Computed values

MgSc2GeN4 (space group I-42m), [100] axis strained uniaxially by -1% by MACE-MPA-0 (machine-learned potential) => energy relative to the unstrained cell 0.316 meV/atom, uniaxial stress, positive in tension -0.753 GPa
In5GaSb5As (space group P3m1), +1.5% biaxial strain parallel to (0001), zero out-of-plane strain by PET-OMAD-S+D3(BJ) (machine-learned potential) => energy relative to the unstrained cell 4.910 meV/atom, mean in-plane stress, positive in tension 1.638 GPa
Ce2AgAuSi2 (space group P3m1), [1-100] axis strained uniaxially by -4.5% by PET-OMat-S (machine-learned potential) (remark: doubtful) => energy relative to the unstrained cell 16.60 meV/atom, uniaxial stress, positive in tension -5.475 GPa
HfFe2Al (space group Fm-3m), uniaxial strain ∥ [110]: +2%, transverse dimensions constant by DFT (PBEsol) (remark: doubtful) => energy relative to the unstrained cell 5.204 meV/atom